Simulation summary

one Ar atom on unsupported pristine monolayer WSe2 in the 1H phase | RPBE-D3(0) on r2SCAN+rVV10 geometries (remark: r2SCAN+rVV10 missed its lab check on the few such cases measured; bonds of the sheet break open; new bonds form within the sheet; assumes that the spin changes freely; partly strain, at r2SCAN+rVV10's lattice constant) | permeation barrier from the physisorbed state: 10.53 eV | overall translocation barrier relative to the in-pore binding site: 0.024 eV